{"compound": "amorphous InGaZnO4 (cooled at 270 K/ps)", "system": "O atom (neighbours Ga at 1.89 Å (which has 4 O), In at 2.22 Å (5 O), In at 2.22 Å (6 O), In at 2.27 Å (5 O); 2.71 Å from the defect) at an O vacancy (charge +1; the missing O was bonded to 2 In and 2 Zn; nearest metals Zn at 1.8 Å, In at 2.0 Å, Zn at 2.1 Å, In at 2.4 Å and Ga at 3.4 Å)", "method": "HSE06 on r2SCAN geometries", "remark": "not checked against measurements; a learned potential made the glass; it may ionize in a larger cell; this form is never the stable one in HSE06", "¹⁷O a_iso [MHz]": -69.7, "smallest-magnitude principal value of the ¹⁷O hyperfine tensor [MHz]": -61.6, "¹⁷O hyperfine coupling Ayy (intermediate-magnitude principal value) [MHz]": -62.2, "largest-magnitude principal value of the ¹⁷O hyperfine tensor [MHz]": -85.4}
{"compound": "a-InGaO (In:Ga = 1:5)", "system": "O atom (neighbours Ga at 1.86 Å (which has 3 O), In at 2.10 Å (6 O), In at 2.18 Å (5 O); 3.17 Å from the defect) at an O vacancy holding one H (charge 0; as H on metal; the missing O was bonded to 1 In and 2 Ga; nearest metals Ga at 1.8 Å, Ga at 2.0 Å, In at 2.1 Å, Ga at 3.6 Å and Ga at 3.6 Å)", "method": "LAK on r2SCAN geometries", "remark": "not checked against measurements; a learned potential made the glass; it may ionize in a larger cell; this form is never the stable one in HSE06", "¹⁷O a_iso [MHz]": -69.4, "smallest-magnitude principal value of the ¹⁷O hyperfine tensor [MHz]": -55.1, "¹⁷O hyperfine coupling Ayy (intermediate-magnitude principal value) [MHz]": -55.4, "largest-magnitude principal value of the ¹⁷O hyperfine tensor [MHz]": -97.7}
{"compound": "a-InZnO (In:Zn = 1:2)", "system": "O atom (neighbours Zn at 1.91 Å (which has 4 O), Zn at 1.93 Å (4 O), In at 2.03 Å (4 O); 2.35 Å from the defect) at interstitial H (charge 0; as H on metal; nearest metals Zn at 1.8 Å, Zn at 1.8 Å, In at 3.0 Å, In at 3.1 Å and Zn at 3.2 Å)", "method": "LAK on r2SCAN geometries", "remark": "a learned potential made the glass; the structure isn't a minimum in HSE06; this form is never the stable one in HSE06", "¹⁷O a_iso [MHz]": -53.8, "smallest-magnitude principal value of the ¹⁷O hyperfine tensor [MHz]": -35.6, "¹⁷O hyperfine coupling Ayy (intermediate-magnitude principal value) [MHz]": -35.8, "largest-magnitude principal value of the ¹⁷O hyperfine tensor [MHz]": -90.0}
{"compound": "amorphous In-Ga-Zn oxide (In:Ga:Zn = 3:1:2)", "system": "O atom (neighbours In at 2.14 Å (which has 6 O), In at 2.15 Å (5 O), In at 2.20 Å (5 O), In at 2.53 Å (5 O); 2.52 Å from the defect) at an O vacancy (charge +1; the missing O was bonded to 3 In; nearest metals In at 2.0 Å, In at 2.0 Å, In at 2.2 Å, Ga at 3.5 Å and Zn at 3.7 Å)", "method": "LAK on r2SCAN geometries", "remark": "not checked against measurements; a learned potential made the glass; this form is never the stable one in HSE06", "¹⁷O a_iso [MHz]": -76.3, "smallest-magnitude principal value of the ¹⁷O hyperfine tensor [MHz]": -68.1, "¹⁷O hyperfine coupling Ayy (intermediate-magnitude principal value) [MHz]": -69.0, "largest-magnitude principal value of the ¹⁷O hyperfine tensor [MHz]": -91.7}
{"compound": "amorphous In-Ga-Zn-O (In:Ga:Zn = 1:3:2)", "system": "O atom (neighbours Ga at 1.86 Å (which has 3 O), Ga at 1.89 Å (4 O), In at 2.24 Å (5 O); 3.12 Å from the defect) at an O vacancy (charge +1; the missing O was bonded to 1 In, 1 Ga and 1 Zn; nearest metals Ga at 1.7 Å, Zn at 2.0 Å, In at 2.5 Å, Ga at 3.1 Å and In at 3.5 Å)", "method": "LAK on r2SCAN geometries", "remark": "not checked against measurements; a learned potential made the glass; this form is never the stable one in HSE06", "¹⁷O a_iso [MHz]": -51.5, "smallest-magnitude principal value of the ¹⁷O hyperfine tensor [MHz]": -37.5, "¹⁷O hyperfine coupling Ayy (intermediate-magnitude principal value) [MHz]": -38.0, "largest-magnitude principal value of the ¹⁷O hyperfine tensor [MHz]": -78.9}
{"compound": "amorphous In-Ga-Zn-O (In:Ga:Zn = 1:1:4)", "system": "O atom (neighbours Ga at 1.85 Å (which has 3 O), Zn at 1.92 Å (4 O), In at 2.14 Å (6 O); 3.21 Å from the defect) at an O vacancy (charge +1; the missing O was bonded to 1 Ga and 2 Zn; nearest metals Zn at 1.8 Å, Ga at 1.9 Å, Zn at 2.3 Å, Zn at 3.5 Å and Zn at 3.6 Å)", "method": "LAK on r2SCAN geometries", "remark": "not checked against measurements; a learned potential made the glass; this form is never the stable one in HSE06", "¹⁷O a_iso [MHz]": -25.7, "smallest-magnitude principal value of the ¹⁷O hyperfine tensor [MHz]": -15.3, "¹⁷O hyperfine coupling Ayy (intermediate-magnitude principal value) [MHz]": -15.6, "largest-magnitude principal value of the ¹⁷O hyperfine tensor [MHz]": -46.2}
{"compound": "amorphous In-Ga-Zn-O (In:Ga:Zn = 2:1:1)", "system": "O atom (neighbours Ga at 1.90 Å (which has 4 O), In at 2.11 Å (4 O), In at 2.17 Å (5 O); 2.47 Å from the defect) at an O vacancy (charge +1; the missing O was bonded to 3 In and 1 Zn; nearest metals In at 2.1 Å, Zn at 2.2 Å, In at 2.2 Å, In at 2.6 Å and Ga at 3.3 Å)", "method": "r2SCAN", "remark": "not checked against measurements; a learned potential made the glass; it may ionize in a larger cell; this form is never the stable one in HSE06", "¹⁷O a_iso [MHz]": -89.0, "smallest-magnitude principal value of the ¹⁷O hyperfine tensor [MHz]": -84.0, "¹⁷O hyperfine coupling Ayy (intermediate-magnitude principal value) [MHz]": -84.0, "largest-magnitude principal value of the ¹⁷O hyperfine tensor [MHz]": -99.0}
{"compound": "non-crystalline In₂O₃", "system": "O atom (neighbours In at 2.08 Å (which has 5 O), In at 2.21 Å (6 O), In at 2.27 Å (4 O), In at 2.35 Å (6 O); 3.32 Å from the defect) at an O vacancy (charge +1; the missing O was bonded to 3 In; nearest metals In at 2.0 Å, In at 2.1 Å, In at 2.5 Å, In at 3.4 Å and In at 3.7 Å)", "method": "LAK on r2SCAN geometries", "remark": "not checked against measurements; a learned potential made the glass; this form is never the stable one in HSE06", "¹⁷O a_iso [MHz]": -38.1, "smallest-magnitude principal value of the ¹⁷O hyperfine tensor [MHz]": -26.2, "¹⁷O hyperfine coupling Ayy (intermediate-magnitude principal value) [MHz]": -26.6, "largest-magnitude principal value of the ¹⁷O hyperfine tensor [MHz]": -61.5}
{"compound": "amorphous Ga-Zn oxide (Ga:Zn = 1:1)", "system": "O atom (neighbours Zn at 1.92 Å (which has 4 O), Zn at 1.93 Å (5 O), Zn at 1.99 Å (4 O), Zn at 2.07 Å (4 O); 2.49 Å from the defect) at interstitial H (charge 0; as H on metal; nearest metals Zn at 1.7 Å, Zn at 2.4 Å, Ga at 2.6 Å, Zn at 2.9 Å and Ga at 3.0 Å)", "method": "LAK on r2SCAN geometries", "remark": "a learned potential made the glass; this form is never the stable one in HSE06", "¹⁷O a_iso [MHz]": -49.2, "smallest-magnitude principal value of the ¹⁷O hyperfine tensor [MHz]": -27.5, "¹⁷O hyperfine coupling Ayy (intermediate-magnitude principal value) [MHz]": -27.6, "largest-magnitude principal value of the ¹⁷O hyperfine tensor [MHz]": -92.6}
{"compound": "amorphous In-Ga-Zn-O (In:Ga:Zn = 2:1:2)", "system": "O atom (neighbours Ga at 1.90 Å (which has 3 O), In at 2.19 Å (6 O), In at 2.20 Å (6 O), Zn at 2.42 Å (6 O); 3.03 Å from the defect) at an O vacancy (charge +1; the missing O was bonded to 3 In and 1 Ga; nearest metals Ga at 1.8 Å, In at 2.4 Å, In at 2.4 Å, In at 2.5 Å and Ga at 3.6 Å)", "method": "r2SCAN", "remark": "not checked against measurements; a learned potential made the glass; this form is never the stable one in HSE06", "¹⁷O a_iso [MHz]": -34.7, "smallest-magnitude principal value of the ¹⁷O hyperfine tensor [MHz]": -24.9, "¹⁷O hyperfine coupling Ayy (intermediate-magnitude principal value) [MHz]": -25.1, "largest-magnitude principal value of the ¹⁷O hyperfine tensor [MHz]": -54.3}
{"compound": "a-InZnO (In:Zn = 1:1)", "system": "O atom (neighbours Zn at 1.93 Å (which has 4 O), Zn at 1.97 Å (4 O), In at 2.09 Å (5 O); 2.53 Å from the defect) at interstitial H (charge 0; as H on metal; nearest metals Zn at 1.7 Å, In at 2.2 Å, Zn at 2.3 Å, In at 2.6 Å and Zn at 2.9 Å)", "method": "LAK on r2SCAN geometries", "remark": "a learned potential made the glass; the structure isn't a minimum in HSE06; this form is never the stable one in HSE06", "¹⁷O a_iso [MHz]": -22.0, "smallest-magnitude principal value of the ¹⁷O hyperfine tensor [MHz]": -3.4, "¹⁷O hyperfine coupling Ayy (intermediate-magnitude principal value) [MHz]": -3.8, "largest-magnitude principal value of the ¹⁷O hyperfine tensor [MHz]": -58.7}
{"compound": "a-GaZnO (Ga:Zn = 5:1)", "system": "O atom (neighbours Ga at 1.80 Å (which has 4 O), Ga at 1.83 Å (3 O); 2.72 Å from the defect) at an O vacancy holding one H (charge 0; as H on metal; the missing O was bonded to 3 Ga; nearest metals Ga at 1.7 Å, Ga at 1.9 Å, Ga at 2.1 Å, Ga at 3.4 Å and Ga at 3.5 Å)", "method": "LAK on r2SCAN geometries", "remark": "not checked against measurements; a learned potential made the glass; it may ionize in a larger cell; this form is never the stable one in HSE06", "¹⁷O a_iso [MHz]": -131, "smallest-magnitude principal value of the ¹⁷O hyperfine tensor [MHz]": -116, "¹⁷O hyperfine coupling Ayy (intermediate-magnitude principal value) [MHz]": -117, "largest-magnitude principal value of the ¹⁷O hyperfine tensor [MHz]": -159}
{"compound": "a-InGaO (In:Ga = 2:1)", "system": "O atom (neighbours In at 2.06 Å (which has 3 O), In at 2.14 Å (6 O), In at 2.18 Å (6 O); 3.71 Å from the defect) at an O vacancy (charge +1; the missing O was bonded to 4 In; nearest metals In at 2.1 Å, In at 2.2 Å, In at 2.3 Å, In at 2.7 Å and Ga at 3.6 Å)", "method": "HSE06 on r2SCAN geometries", "remark": "not checked against measurements; a learned potential made the glass; this form is never the stable one in HSE06", "¹⁷O a_iso [MHz]": -25.3, "smallest-magnitude principal value of the ¹⁷O hyperfine tensor [MHz]": -14.6, "¹⁷O hyperfine coupling Ayy (intermediate-magnitude principal value) [MHz]": -14.7, "largest-magnitude principal value of the ¹⁷O hyperfine tensor [MHz]": -46.6}
{"compound": "a-InGaO (In:Ga = 1:1)", "system": "O atom (neighbours Ga at 1.88 Å (which has 4 O), In at 2.12 Å (6 O), In at 2.25 Å (6 O); 1.91 Å from the defect) at an O vacancy (charge +1; the missing O was bonded to 1 In and 2 Ga; nearest metals Ga at 1.7 Å, Ga at 2.0 Å, In at 2.3 Å, In at 3.5 Å and In at 3.5 Å)", "method": "LAK on r2SCAN geometries", "remark": "not checked against measurements; a learned potential made the glass; this form is never the stable one in HSE06", "¹⁷O a_iso [MHz]": -67.3, "smallest-magnitude principal value of the ¹⁷O hyperfine tensor [MHz]": -52.2, "¹⁷O hyperfine coupling Ayy (intermediate-magnitude principal value) [MHz]": -53.0, "largest-magnitude principal value of the ¹⁷O hyperfine tensor [MHz]": -96.6}
{"compound": "non-crystalline Ga₂O₃", "system": "O atom (neighbours Ga at 1.86 Å (which has 4 O), Ga at 2.01 Å (4 O), Ga at 2.05 Å (5 O), Ga at 2.29 Å (4 O); 2.35 Å from the defect) at an O vacancy holding one H (charge 0; as H on metal; the missing O was bonded to 3 Ga; nearest metals Ga at 1.7 Å, Ga at 1.9 Å, Ga at 2.1 Å, Ga at 2.8 Å and Ga at 3.1 Å)", "method": "r2SCAN", "remark": "not checked against measurements; a learned potential made the glass; this form is never the stable one in HSE06", "¹⁷O a_iso [MHz]": -213, "smallest-magnitude principal value of the ¹⁷O hyperfine tensor [MHz]": -197, "¹⁷O hyperfine coupling Ayy (intermediate-magnitude principal value) [MHz]": -198, "largest-magnitude principal value of the ¹⁷O hyperfine tensor [MHz]": -244}
{"compound": "amorphous In-Ga-Zn-O (In:Ga:Zn = 5:1:6)", "system": "O atom (neighbours Zn at 1.97 Å (which has 4 O), In at 2.15 Å (6 O), In at 2.17 Å (6 O); H at 2.26 Å; 2.26 Å from the defect) at interstitial H (charge 0; as H on metal; nearest metals Zn at 1.7 Å, In at 2.5 Å, Zn at 3.1 Å, In at 3.1 Å and In at 3.3 Å)", "method": "HSE06 on r2SCAN geometries", "remark": "a learned potential made the glass; the structure isn't a minimum in HSE06; this form is never the stable one in HSE06", "¹⁷O a_iso [MHz]": -45.0, "smallest-magnitude principal value of the ¹⁷O hyperfine tensor [MHz]": -3.0, "¹⁷O hyperfine coupling Ayy (intermediate-magnitude principal value) [MHz]": -5.0, "largest-magnitude principal value of the ¹⁷O hyperfine tensor [MHz]": -126}